Computed values

MACE-MPA-0 (machine-learned potential) predicts that CoNi5 in P4/mmm has a volume of 10.9 Å³ per atom.